At the DFT (LDA) level, CuGeAsS (11-20) (R3m) (t_film = 5.7 Å) (remark: doubtful) shows a work function Φ of 5.24 eV.
At the PBEsol+D3(BJ) level, a neutral Te vacancy in Ge2TeS2 (Cc) (30-atom cell, from the pure elements) (remark: doubtful: it includes the strain energy of another functional's geometry) shows an E_form of 0.88 eV.
At the DFT-HSE06 level, a (10-11)-cut slab of Na2Li2PbSb2 (thickness: approx. 8 Å, indexing: ordered cell) shows a calculated Eg of 0.72 eV.
At the PET-MAD-S 1.6 (machine-learned potential) level, ZrNb2MoN4 (11-20) (P3m1) (t_film = 6.0 Å) shows a surface energy γ of 2.22 J/m2.